Calculated properties

bare Si0.5Ge0.5(100), with buckled dimers (p(2×2)), C atom (bonded to H, 2 C and O) of intact adsorbed iPrOH, coverage 0.82 per nm²; r2SCAN on r2SCAN+rVV10 geometries (remark: one random arrangement of the alloy); ground-state Bader charge of C 0.31 e
scission of a ring bond in cyclo[CCHCHCHCH]*, yielding CHCHCHCHC*, on Pt(111); rev-vdW-DF2; C–C distance at the transition state (breaking bond) 2.04 Å; abs(ν_imag) at the TS, rigid slab 495 1/cm; total net Bader charge of the adsorbed species in the TS geometry -0.09 e; zero-point energy contribution to the forward activation barrier -0.07 eV